r²SCAN run on phosphorus oxynitride (Cmcm, orthorhombic) finished: volume = 8.5 Å³/atom
r²SCAN run on zinc oxide Zn₃O₂ (P4̄m2, tetragonal) finished: formation energy = -1.28 eV/atom